{"compound": "orthorhombic Sn7Ni2La3", "space_group": "Cmmm, No. 65", "system": "recoil-free γ-ray resonance absorption by tin-119", "method": "r²SCAN", "⟨δ⟩ relative to CaSnO3 or SnO2 [mm/s]": 2.08}